compound	space group	system	functional	remark	result
gas-phase dissociation RuCpMe → RuMe + Cp	-	-	r²SCAN-D4//ωB97X-D3(BJ)	not checked against measurements	0 K bond dissociation energy 3.79 eV
GaAuLi2	F-43m	-	r²SCAN+SOC	not checked against measurements	EPC constant λ 0.476; transport lambda from the Eliashberg transport spectral function, 2∫α²_trF(ω)/ω dω 0.476; logarithmically averaged phonon energy ħω_log 12.8 meV
reaction Cu(acac)2* → Cu(CH3C(O)CHC(CH2)O)(acac)* + H* on Al-terminated θ-CuAl2(001) precovered with 1.6 acac per nm²	-	1.83 nm² cell, acac: acetylacetonate	optB88-vdW//rev-vdW-DF2	the same calculation in rev-vdW-DF2 missed its lab check on clean surfaces' barriers; the surface itself rearranges; the layer rearranges into a higher form than its reference, and a lower one may exist; it may split as it lands	intrinsic activation energy of the surface step, from the adsorbed reactant 1.05 eV
gas-phase reaction Ti(C5Me5)(OtBu)3 → Ti(C5Me5)(OtBu)2 + OtBu	-	-	PBE0-D3(BJ)	not checked against measurements	enthalpy of bond dissociation at 298 K 343.6 kJ/mol; ΔS_rxn at 298 K and 1 bar 216 J/(mol K)
surface decomposition of SiH2I* to SiHI* + H* on the Si termination of TaSi2(10-12)	-	-	RPBE//rev-vdW-DF2	not checked against measurements	surface reaction energy ΔE, each adsorbate in its own cell -0.30 eV
the gas-phase reaction Hf(CH3)2Cp2 + Si(OH)(CH3)(OSiH3)2 → Hf(OSi(CH3)(OSiH3)2)(CH3)2Cp + CpH	-	second reactant: a molecular model of a silanol beside a methyl; surface modeled: a low-k organosilicate	r²SCAN-D4//ωB97X-D3(BJ)	not checked against measurements; part of the path wasn't followed, so the barrier may be higher	activation enthalpy ΔH‡ at 298 K for the singlet pathway from isolated reactants 40.7 kJ/mol
free-standing (0001) film of 6 cation layers cut from layered hexagonal (P63/mmc) ZnO	-	hkl relative to a 3.4 Å × 3.4 Å × 4.4 Å cell, unpassivated	r²SCAN+rVV10	not checked against measurements	longitudinal surface stress along the 3.42 Å edge of the surface cell (negative if compressive) 2.85 N/m; surface stress component perpendicular to the 3.42 Å axis (positive in tension) 2.84 N/m; magnitude of the surface shear stress along the 3.42 Å cell edge 0.00 N/m
InGaZnO4 (amorphous)	-	Zn atom (bonded to 4 O; 3.40 Å from the defect) at an O vacancy holding one H (charge +1; as H on metal; the missing O was bonded to 1 In and 2 Zn; nearest metals Zn at 2.0 Å, In at 2.1 Å, Zn at 2.3 Å, Ga at 2.8 Å and Ga at 3.0 Å)	r2SCAN	not checked against measurements; a learned potential made the glass; without the cell's charged background, about 0.2 eV higher per unit of positive charge; with the core hole its sign may differ	Zn 1s binding energy shift without final-state effects, relative to the Zn average in the defect-free film 0.18 eV; initial-state ΔBE(Zn 1s) vs. the same atom without the defect 0.07 eV
SiBr3Cl adsorbate on the silicon-terminated (112) face of tetragonal-phase MoSi2	-	-	RPBE//rev-vdW-DF2	the same calculation in rev-vdW-DF2 missed its lab check	binding energy to the surface (negative if bound) 0.26 eV; formation energy ΔEf with respect to gaseous HCl, SiH4, HBr and H2 -2.39 eV
CH4 adsorbed on Ru(0001) precovered with 5.9 I per nm²	-	1.02 nm² cell	rev-vdW-DF2	this method missed its lab check on clean surfaces	binding energy to the surface (negative if bound) -0.23 eV; ΔΔE_ads vs. clean surface (positive = weaker binding) -0.10 eV
Si-for-Ti substitution in a metal-insulator-metal structure (TiN(111) electrodes, orthorhombic Hf0.5Zr0.5O2, 5.6 excess O per nm²)	-	site in the electrode's interface layer (interface 1), CN(N) = 3, CN(O) = 3, 6.3×10¹³ cm⁻²	LAK	one site in one model; the oxide holds a little charge at the Fermi level; only its sign was checked against measurements	shift of the metal/oxide barrier for electrons (positive toward higher effective work function) -0.04 eV
a regular O atom near the interface of amorphous HfO2 on amorphous InGaZn4O7	-	1.8 Å into the amorphous InGaZn4O7 from interface 1, total charge +1, reaction: O-H → H on another O, sought towards the channel's middle	r2SCAN	one path at one site in one model; not checked against measurements	Ea,fwd 0.31 eV; activation energy of the reverse reaction 0.09 eV; ΔE_rxn 0.23 eV